Simulation summary

## Bi2S3, free-standing 2D crystal, two layers, turned 180°, S over S
HSE06@PBE results
E_vac − E_CBM: 5.08 eV

## Pb2CSi (space group R3m)
DFT (PBEsol) results
E_f: 1.08 eV atom⁻¹

## ordered Mo0.5W0.5Si2 (space group Pmmn), 2 + 2 superlattice
PET-OMAD-S (machine-learned potential) results
E_f: -0.52 eV atom⁻¹

## Al2GeI2, free-standing 2D crystal, two layers, turned 180°, I over Al
DFT-LDA results
WF: 4.80 eV

## Fe4NiPtB6 (space group Amm2), 1 + 1 superlattice
DFT (PBE) results
theoretical band gap: 0.00 eV

## Li2Al3Ag3 (space group Pmmm), 1 + 1 superlattice
r2SCAN meta-GGA results
theoretical band gap: 0.00 eV

## ordered Sn0.5Si0.5O2 (space group P-42_1m)
r2SCAN meta-GGA results
crystal density: 5.926 g/cm^3
average nearest-neighbor distance ⟨d_NN⟩: 1.831 angstrom
lattice constant a: 4.466 angstrom
unit-cell edge length c: 5.924 angstrom
average nearest-neighbor distance around Si (CN = 6): 1.821 angstrom

## CoBr2, free-standing 2D crystal, two layers, turned 180°, Br over a deeper Br
LDA (VWN) results
net spin moment: 1.00 μB/atom

## Cu2ScGaO4 (space group P-6m2), 2 + 2 superlattice
MACE-MPA-0 (machine-learned potential) results
bulk modulus B: 131 GPa

## TiHfCN (space group P4/mmm)
DFT (PBE) results
remark: doubtful: it includes the strain energy of another functional's geometry
E_f: -1.44 eV atom⁻¹

## Al2AsBi (space group P-4m2)
revPBE results
remark: doubtful: the gap is so narrow that the bands may be inverted
m_e*: 0.04 m0

## AlAg (space group P4/mmm), 1 + 1 superlattice
r²SCAN+rVV10 results
ρλ figure of merit for c-axis transport: 8.872 10⁻¹⁶ Ω m²

## SiSSe, free-standing 2D crystal, two layers, parallel, Se over S
HSE06@PBE results
remark: doubtful
E_vac − E_CBM: 5.33 eV

## ordered Hf0.5Ti0.5C (space group P4/mmm)
PET-MAD-S 1.6 (machine-learned potential) results
mean atomic volume: 11.4 Å³/atom

## ordered Hf0.5Zr0.5SnO4 (space group C222)
SevenNet-l3i5+D3(BJ) (machine-learned potential) results
Debye temperature (elastic): 350.1 K

## NiAuZn2 (space group P4/mmm)
DFT (PBEsol) results
theoretical band gap: 0.00 eV

## TaV (space group Cmmm), 3 + 3 superlattice
DFT (PBE) results
crystal density: 12.05 g/cm^3
average nearest-neighbor distance ⟨d_NN⟩: 2.607 angstrom
lattice constant a: 3.211 angstrom
cell parameter along the b axis: 4.584 angstrom
unit-cell edge length c: 13.02 angstrom
average nearest-neighbor distance around V (CN = 8): 2.676 angstrom

## TiNbRu4Al2 (space group P4/mmm), 1 + 1 superlattice
DFT (PBE) results
crystal density: 8.577 g/cm^3
average nearest-neighbor distance ⟨d_NN⟩: 2.646 angstrom
lattice constant a: 3.089 angstrom
unit-cell edge length c: 12.16 angstrom
average nearest-neighbor distance around Nb (CN = 8): 2.682 angstrom
average nearest-neighbor distance around Ti (CN = 8): 2.666 angstrom

## WVSe2Te2 (space group P3m1)
PBE+D3(BJ) results
crystal density: 8.304 g/cm^3
average nearest-neighbor distance ⟨d_NN⟩: 2.573 angstrom
lattice constant a: 3.396 angstrom
unit-cell edge length c: 12.98 angstrom
average nearest-neighbor distance around Se (CN = 3): 2.508 angstrom

## GaS, free-standing 2D crystal
HSEsol results
ionization potential: 6.91 eV

## BaLaSi4 (space group P6/mmm)
PET-OMAD-S (machine-learned potential) results
bulk modulus B: 61 GPa

## WSeTe, sheet
r2SCAN meta-GGA results
remark: doubtful
ionization potential: 4.71 eV

## ordered Mg0.25Cd0.25Zn0.5O (space group Pm), 1 + 1 superlattice
DFT (PBE) results
m_e*: 0.16 m0

## GeC, sheet, two layers, turned 180°, C over Ge
rev-vdW-DF2 results
interlayer binding energy of the bilayer: 0.293 J/m2

## WSSe, sheet, two layers, parallel, Se over a hollow
DFT-LDA results
remark: doubtful
E_vac − E_CBM: 4.67 eV

## Fe2Co3Pt3 (space group P-4m2)
SevenNet-l3i5 (machine-learned potential) results
E_f: -0.14 eV atom⁻¹

## Ag4CoCuSn2 (space group Pm), 1 + 1 superlattice
DFT-LDA results
net spin moment: 0.00 μB/atom

## SbAsS2I2 (space group P2_1/m), 4 + 4 superlattice
rev-vdW-DF2 results
E_f: -0.46 eV atom⁻¹

## Eu4SeSTe2 (space group P4/mmm), 1 + 1 superlattice
HSE03 results
net spin moment: 3.50 μB/atom

## TaMo (space group Pm-3m), 1 + 1 superlattice
DFT (PBEsol) results
mean atomic volume: 16.3 Å³/atom

## MoSSe, free-standing 2D crystal, two layers, parallel, Se over Mo
DFT (PBE) results
remark: doubtful
ionization potential: 5.86 eV

## ZnSnO2 (space group P4mm), 1 + 1 superlattice
DFT-LDA results
remark: doubtful
m_e*: 0.34 m0